Simulation summary

Task: estimate the HSE06 result for Cu substituting for Ni in YNiSi [I41md] (1 in 10).
Answer: average DOS within approximately ±0.4 eV of the Fermi level 0.489 states/eV per atom

Q: What does PBEsol give for Ga_i^{0} in MgGa3 intermetallic [Pm-3m, no. 221] (32-atom cell, Ga-rich growth conditions)?
A: The energy of formation is 0.74 eV.